{"compound": "α-cristobalite SiO2(101) surface with 4.9 single silanol groups per nm²", "system": "band of the Sn-O stretch of OH bonded to Sn (the higher in wavenumber of 2 such; one mode per cell) at the reacting site before the step Sn-O-H* + HfCl4 → Sn-O-HfCl3* + HCl (earlier: SnCl4 binds at O-H and loses Cl as HCl, then H2O replaces the grafted group's Cl with OH, releasing HCl (three times)), 1.6 nm² cell", "method": "r2SCAN+rVV10", "remark": "not checked against measurements", "surface-normal component of the infrared intensity per cell [km/mol]": 41}